## cubic perovskite KTaO<sub>3</sub>, (310) surface
r²SCAN results
E<sub>surf</sub>: 1.11 J m⁻²

## Ti4Fe [I4/m]
r²SCAN results
max. atomic moment: 1.13 Bohr magnetons
magnetization: 0.11 T
magnitude of the spin polarisation of the Fermi-level density of states: 0.00 %
energetic preference for ferromagnetism over the lowest-lying alternative ordering: 8 meV per magnetic atom

## Magnéli phase V<sub>6</sub>O<sub>11</sub>
Meep, on r2SCAN results
wire-grid polarisation extinction ratio for 365 nm light: 8.1 dB
transmittance of the wire-grid polariser at a wavelength of 365 nm: 81 %

## Ba4Nb3O12 [P63mc]
r²SCAN results
remark: the magnetic order is undecided
magnetic moment: 0.05 Bohr magnetons per atom

## MgHgSi2P4 [I-4]
r2SCAN+rVV10 results
K<sub>0</sub>: 84 GPa

## MgIn<sub>2</sub>Te<sub>4</sub> [I-4]
full matrix elements in PBEsol, on HSE06's bands results
hole mobility μ<sub>h</sub> (full matrix elements): 81 cm² V⁻¹ s⁻¹

## AuInSe<sub>2</sub> [I-42m]
r²SCAN results
r2SCAN-calculated ε<sub>inf</sub>: 6.56

## YNiC [P4<sub>2</sub>/mmc]
anisotropic Eliashberg theory in r2SCAN results
superconducting transition temperature from anisotropic Eliashberg theory with the r2SCAN functional: 0.0 K

## TiV2Mn [Immm]
r²SCAN results
K<sub>0</sub>: 191 GPa

## Zn<sub>5</sub>Te<sub>4</sub>S [Imm2]
Boltzmann equation in r2SCAN+rVV10 results
highest-to-lowest directional ratio of lattice thermal conductivity κ<sub>l</sub> at 300 K obtained by solving the BTE with r2SCAN force constants: 1.28
lowest directional κ<sub>L</sub> at 300 K (r2SCAN, phonon BTE): 7.91 W/mK
mean phonon Γ/ω (r2SCAN+vdW, 300 K): 1.3 %
Tr(κ<sub>L</sub>)/3 at 300 K from DFT (r2SCAN) and the Boltzmann transport equation: 9.02 W/mK

## SrAuGa [P213], (100) surface
r²SCAN results
E<sub>surf</sub>: 0.83 J m⁻²

## Sc<sub>2</sub>GeTe<sub>4</sub> [C2/m], temperature: 300
HSE results
lattice thermal cond. κ<sub>latt</sub> ∥ c (T = 300 K, HSE06, Boltzmann eq.): 0.98 W/mK